First-principles data

- PaFeH6 in R-3m: DFT-r2SCAN density-of-states mass of conduction electrons 8.4 m0, effective density of states at the conduction band edge at 300 K 6.1e+20 cm^-3, separation between the lowest conduction band and the next one of the same spin 0.00 eV, hole mass 8.4 m0, effective hole mass for density of states calculations 9.7 m0, 300 K effective density of valence-band states N_V 7.6e+20 cm^-3
- Y5NS5 in C2/m: DFT-r2SCAN DOS(E_F) 0.27 per eV per atom